First-principles data

We ran DFT (LDA) on Zn4SeS2Te [I-4] (remark: doubtful: it includes the strain energy of another functional's geometry) and found that its energy of mixing from Zn4Se3Te and Zn4S3Te in the I-42m structure is -2.079 meV/atom.